DFT results

Co1 Fe3 Ni5 Pt1 (Pm) by PBEsol => theoretical density 10.58 g/cm3, mean nearest-neighbor separation 2.445 angstrom, unit-cell edge length a 6.124 angstrom, lattice parameter b 2.529 angstrom, cell parameter along the c axis 7.545 angstrom, ∠(a, c) of the conventional cell 106.2 °
Cd1 Ti2 (C2/m) by r²SCAN => theoretical density 6.320 g/cm3, mean nearest-neighbor separation 2.821 angstrom, average distance from Cd to its 12 nearest neighbors 3.033 angstrom
Co2 Fe3 Ge2 Mn9 (Pm) by r²SCAN (remark: doubtful) => theoretical density 7.852 g/cm3, mean nearest-neighbor separation 2.465 angstrom, unit-cell edge length a 7.115 angstrom, lattice parameter b 4.101 angstrom, cell parameter along the c axis 7.118 angstrom, ∠(a, c) of the conventional cell 109.6 °
Co5 Ni1 V2 (I4/mmm) by r²SCAN (remark: doubtful) => theoretical density 8.716 g/cm3, mean nearest-neighbor separation 2.481 angstrom, unit-cell edge length a 4.961 angstrom, cell parameter along the c axis 7.047 angstrom, average distance from Co to its 12 nearest neighbors 2.484 angstrom, average distance from Ni to its 12 nearest neighbors 2.484 angstrom
Al3 As4 Ga1 In2 N2 (Cm) by r²SCAN => theoretical density 4.921 g/cm3, mean nearest-neighbor separation 2.211 angstrom, unit-cell edge length a 20.00 angstrom, lattice parameter b 3.780 angstrom, cell parameter along the c axis 6.691 angstrom, ∠(a, c) of the conventional cell 109.2 °
Mg6 S1 Se5 Te2 Zn2 (Fmm2) by HSE06 => theoretical density 3.748 g/cm3, mean nearest-neighbor separation 2.536 angstrom, unit-cell edge length a 8.419 angstrom, lattice parameter b 8.481 angstrom, cell parameter along the c axis 23.80 angstrom, average distance from Se to its 4 nearest neighbors 2.565 angstrom
Cd6Zn4Se2Te5S3 (Pm) by PBEsol => theoretical density 5.519 g/cm3, mean nearest-neighbor separation 2.531 angstrom, unit-cell edge length a 7.361 angstrom, lattice parameter b 4.269 angstrom, cell parameter along the c axis 17.66 angstrom, ∠(a, c) of the conventional cell 97.71 °
Hg3 In1 Mg3 Tl2 Y3 (Imm2) by PBEsol => theoretical density 8.758 g/cm3, mean nearest-neighbor separation 3.089 angstrom, unit-cell edge length a 5.084 angstrom, lattice parameter b 15.19 angstrom, cell parameter along the c axis 7.196 angstrom, average distance from Tl to its 8 nearest neighbors 3.109 angstrom
NaAgTe2O7 (Imma) by r²SCAN => theoretical density 5.990 g/cm3, mean nearest-neighbor separation 1.981 angstrom, unit-cell edge length a 7.230 angstrom, lattice parameter b 10.08 angstrom, cell parameter along the c axis 7.581 angstrom, average distance from Ag to its 2 nearest neighbors 2.475 angstrom
C4 Mg3 N8 Zn1 (R-3m) by HSE06 => theoretical density 2.849 g/cm3, mean nearest-neighbor separation 1.464 angstrom, unit-cell edge length a 6.543 angstrom, cell parameter along the c axis 14.07 angstrom, average distance from Mg to its 6 nearest neighbors 2.198 angstrom, average distance from Zn to its 6 nearest neighbors 2.202 angstrom
Al1 Ga1 In8 P6 Sb4 (C2) by HSE06 => theoretical density 5.005 g/cm3, mean nearest-neighbor separation 2.600 angstrom, unit-cell edge length a 6.071 angstrom, lattice parameter b 30.39 angstrom, cell parameter along the c axis 6.071 angstrom, ∠(a, c) of the conventional cell 90.30 °
Ba3 Cr1 Nb1 O9 Ta1 (P3m1) by r²SCAN => theoretical density 7.338 g/cm3, mean nearest-neighbor separation 2.172 angstrom, unit-cell edge length a 5.728 angstrom, cell parameter along the c axis 7.023 angstrom, average distance from Ta to its 6 nearest neighbors 2.010 angstrom, average distance from Nb to its 6 nearest neighbors 2.041 angstrom
Zr2NiIr3 (R-3m) by r²SCAN => theoretical density 14.13 g/cm3, mean nearest-neighbor separation 2.644 angstrom, unit-cell edge length a 5.267 angstrom, cell parameter along the c axis 12.00 angstrom, average distance from Ni to its 6 nearest neighbors 2.513 angstrom, average distance from Ir to its 6 nearest neighbors 2.593 angstrom
Pd4 Ta3 V1 (I4mm) by r²SCAN => theoretical density 13.28 g/cm3, mean nearest-neighbor separation 2.665 angstrom, unit-cell edge length a 4.597 angstrom, cell parameter along the c axis 12.06 angstrom, average distance from Ta to its 14 nearest neighbors 2.941 angstrom, average distance from V to its 14 nearest neighbors 2.931 angstrom
Co4In4Sn2BiSb (Pm) by r²SCAN => theoretical density 8.837 g/cm3, mean nearest-neighbor separation 2.629 angstrom, unit-cell edge length a 7.564 angstrom, lattice parameter b 4.349 angstrom, cell parameter along the c axis 7.644 angstrom, ∠(a, c) of the conventional cell 109.3 °
Mn1 Ni1 Sn4 (I422) by r²SCAN => theoretical density 8.186 g/cm3, mean nearest-neighbor separation 2.796 angstrom, average distance from Ni to its 10 nearest neighbors 2.802 angstrom, average distance from Mn to its 10 nearest neighbors 2.802 angstrom
Cd3 Hf4 Pt4 Zn1 (P-1) by r²SCAN => theoretical density 14.41 g/cm3, mean nearest-neighbor separation 2.729 angstrom, unit-cell edge length a 4.920 angstrom, lattice parameter b 7.144 angstrom, cell parameter along the c axis 7.145 angstrom, average distance from Zn to its 12 nearest neighbors 2.940 angstrom
Mn6 Nb3 Ta1 Ti2 (I4mm) by PBEsol => theoretical density 9.090 g/cm3, mean nearest-neighbor separation 2.590 angstrom, unit-cell edge length a 4.243 angstrom, cell parameter along the c axis 17.96 angstrom, average distance from Nb to its 8 nearest neighbors 2.602 angstrom, average distance from Ta to its 8 nearest neighbors 2.602 angstrom
Sc8 Se5 Te7 (Pm) by r²SCAN => theoretical density 5.557 g/cm3, mean nearest-neighbor separation 2.864 angstrom, unit-cell edge length a 11.13 angstrom, lattice parameter b 3.934 angstrom, cell parameter along the c axis 11.24 angstrom, ∠(a, c) of the conventional cell 90.09 °
Pd5PtGe3 (Amm2) by r²SCAN => theoretical density 11.51 g/cm3, mean nearest-neighbor separation 2.517 angstrom, unit-cell edge length a 3.581 angstrom, lattice parameter b 11.48 angstrom, cell parameter along the c axis 6.632 angstrom, average distance from Pt to its 10 nearest neighbors 2.758 angstrom
Hg1 Pb1 Se5 Sn3 (Cm) by r²SCAN => theoretical density 7.016 g/cm3, lattice parameter b 4.227 angstrom, cell parameter along the c axis 10.30 angstrom, average distance from Pb to its 6 nearest neighbors 3.089 angstrom
Pt3 Sn1 Te8 (P-3m1) by PBEsol => theoretical density 9.347 g/cm3, mean nearest-neighbor separation 2.727 angstrom, unit-cell edge length a 8.188 angstrom, cell parameter along the c axis 5.278 angstrom, average distance from Pt to its 6 nearest neighbors 2.710 angstrom, average distance from Sn to its 6 nearest neighbors 2.932 angstrom
MoWCrPdN (Pmmm) by r²SCAN => theoretical density 11.68 g/cm3, mean nearest-neighbor separation 2.150 angstrom, average distance from Mo to its 2 nearest neighbors 2.042 angstrom, average distance from W to its 2 nearest neighbors 2.035 angstrom
Al1 Ga1 Mg1 Pd5 (Fmm2) by r²SCAN => theoretical density 9.166 g/cm3, mean nearest-neighbor separation 2.631 angstrom, average distance from Al to its 12 nearest neighbors 2.685 angstrom, average distance from Ga to its 12 nearest neighbors 2.685 angstrom
Ag2N2C2SO (Pm) by r2SCAN+D3(BJ) => theoretical density 4.008 g/cm3, mean nearest-neighbor separation 1.478 angstrom, unit-cell edge length a 3.594 angstrom, cell parameter along the c axis 5.752 angstrom, ∠(a, c) of the conventional cell 95.42 °, mean nearest-neighbor distance dNN(O) 1.191 angstrom
HfZr3W4Ag4 (I4mm) by r²SCAN => theoretical density 12.33 g/cm3, mean nearest-neighbor separation 2.824 angstrom, unit-cell edge length a 4.674 angstrom, cell parameter along the c axis 19.96 angstrom, average distance from Hf to its 14 nearest neighbors 3.066 angstrom, average distance from Zr to its 14 nearest neighbors 3.075 angstrom
Ge3 Ir12 Sn1 (P-42m) by r²SCAN => theoretical density 18.66 g/cm3, mean nearest-neighbor separation 2.535 angstrom, unit-cell edge length a 5.324 angstrom, cell parameter along the c axis 8.298 angstrom, average distance from Ge to its 8 nearest neighbors 2.576 angstrom, average distance from Sn to its 8 nearest neighbors 2.634 angstrom
Cd1 Hg1 Mg3 Se1 Te4 (P1) by r²SCAN => theoretical density 4.945 g/cm3, mean nearest-neighbor separation 2.705 angstrom, unit-cell edge length a 6.403 angstrom, lattice parameter b 7.826 angstrom, cell parameter along the c axis 7.844 angstrom, average distance from Cd to its 4 nearest neighbors 2.801 angstrom
C6 Hf1 N2 V4 Zr3 (Pm) by r²SCAN => theoretical density 7.345 g/cm3, mean nearest-neighbor separation 2.159 angstrom, unit-cell edge length a 5.455 angstrom, lattice parameter b 3.150 angstrom, cell parameter along the c axis 10.11 angstrom, ∠(a, c) of the conventional cell 100.3 °
Co1 Ir3 La2 (R-3m) by r²SCAN => theoretical density 13.86 g/cm3, mean nearest-neighbor separation 2.783 angstrom, unit-cell edge length a 5.464 angstrom, cell parameter along the c axis 12.70 angstrom, average distance from Ir to its 6 nearest neighbors 2.701 angstrom, average distance from Co to its 6 nearest neighbors 2.639 angstrom
Co1 O3 Sn1 (R-3) by r²SCAN => theoretical density 6.589 g/cm3, mean nearest-neighbor separation 2.042 angstrom, unit-cell edge length a 5.303 angstrom, cell parameter along the c axis 14.01 angstrom, average distance from Sn to its 6 nearest neighbors 2.087 angstrom
Hf3O (R-3c) by r²SCAN => theoretical density 13.47 g/cm3, mean nearest-neighbor separation 2.235 angstrom, unit-cell edge length a 5.558 angstrom, cell parameter along the c axis 15.24 angstrom, average distance from Hf to its 2 nearest neighbors 2.235 angstrom